{"compound": "EuSi₇N₁₀", "space_group": "Pc, monoclinic", "method": "r²SCAN", "E_form [eV/atom]": -1.30}
{"compound": "CsVH₂Cl₈", "space_group": "C2/m, monoclinic", "method": "r2SCAN+rVV10", "E_form [eV/atom]": -1.25}
{"compound": "Hf2ZrCo2Si3", "space_group": "Cmcm", "method": "r²SCAN", "E_form [eV/atom]": -0.83}
{"compound": "Fe₂CuGa", "space_group": "I4/mmm, tetragonal", "method": "r²SCAN", "E_form [eV/atom]": -0.07}
{"compound": "hexagonal potassium hexafluorochromate(IV)", "method": "r2SCAN+U", "E_form [eV/atom]": -2.98}
{"compound": "Y₈As₃PS₃", "space_group": "R-3m, rhombohedral", "method": "r²SCAN", "E_form [eV/atom]": -1.90}
{"compound": "Cs₂CeU₂Se₆", "space_group": "C2/m, monoclinic", "method": "r2SCAN+rVV10", "E_form [eV/atom]": -1.76}
{"compound": "C18H20N8NiO2", "space_group": "P-1", "method": "r2SCAN+rVV10", "E_form [eV/atom]": -0.10}
{"compound": "Rb₂EuNb₂O₇", "space_group": "I4/mmm, tetragonal", "method": "r²SCAN", "E_form [eV/atom]": -2.86}
{"compound": "Sr₂LuSbO₆", "space_group": "R-3, rhombohedral", "method": "r²SCAN", "E_form [eV/atom]": -2.95}
{"compound": "LaAg(SeO₄)₂", "space_group": "P-1, triclinic", "method": "r²SCAN", "E_form [eV/atom]": -1.40}
{"compound": "TlGaUCl6", "space_group": "P-31c", "method": "r2SCAN+U", "E_form [eV/atom]": -1.60}
{"compound": "BaCuB2O5", "space_group": "C2", "method": "r²SCAN", "E_form [eV/atom]": -2.41}
{"compound": "Ta₂Ru₅GaB₂", "space_group": "P4/mbm, tetragonal", "method": "r²SCAN", "E_form [eV/atom]": -0.59}
{"compound": "CuFeBr3Cl", "space_group": "P1", "method": "r2SCAN+U+rVV10", "E_form [eV/atom]": -0.64}
{"compound": "Sc5Co2PtIn2", "space_group": "P4/mbm", "method": "r²SCAN", "E_form [eV/atom]": -0.53}
{"compound": "Y₃Ni₂Ge₂", "space_group": "Immm, orthorhombic", "method": "r²SCAN", "E_form [eV/atom]": -0.76}
{"compound": "Sr₂CuNpO₆", "space_group": "C2/m, monoclinic", "method": "r²SCAN", "E_form [eV/atom]": -2.75}
{"compound": "Hf₂Co₃Pt₃", "space_group": "Pmmm, orthorhombic", "method": "r²SCAN", "E_form [eV/atom]": -0.69}
{"compound": "Na5Ti2Si2O9(PO4)", "space_group": "P-1", "method": "r²SCAN", "E_form [eV/atom]": -2.79}
{"compound": "Co₂BeGe", "space_group": "Fm-3m, cubic", "method": "r²SCAN", "E_form [eV/atom]": -0.18}
{"compound": "Ra₂Pu₂O₇", "space_group": "Imma, orthorhombic", "method": "r2SCAN+U", "E_form [eV/atom]": -3.12}
{"compound": "Ca3GaSi3", "space_group": "Imm2", "method": "r²SCAN", "E_form [eV/atom]": -0.56}
{"compound": "CoHf₆Br₁₅", "space_group": "Im-3m, cubic", "method": "r2SCAN+rVV10", "E_form [eV/atom]": -1.49}
{"compound": "PdCuSb₂", "space_group": "P-3m1, trigonal", "method": "r²SCAN", "E_form [eV/atom]": -0.21}
{"compound": "La₂ScAgO", "space_group": "P4/mmm, tetragonal", "method": "r²SCAN", "E_form [eV/atom]": -1.32}
{"compound": "CaMnTe2", "space_group": "P-3m1", "method": "r2SCAN+rVV10", "E_form [eV/atom]": -1.19}
{"compound": "Sr₂Ag₄GeSb₃", "space_group": "P-4m2, tetragonal", "method": "r2SCAN+rVV10", "E_form [eV/atom]": -0.46}
{"compound": "PtSnSb", "space_group": "P2/m, monoclinic", "method": "r²SCAN", "E_form [eV/atom]": -0.47}
{"compound": "Pd2AgAu", "space_group": "R3m", "method": "r²SCAN", "E_form [eV/atom]": -0.05}
{"compound": "NaAgCu₂Cl₄", "space_group": "I-42m, tetragonal", "method": "r²SCAN", "E_form [eV/atom]": -0.91}
{"compound": "Bi₃TeSe₃", "space_group": "P2₁/m, monoclinic", "method": "r2SCAN+rVV10", "E_form [eV/atom]": -0.27}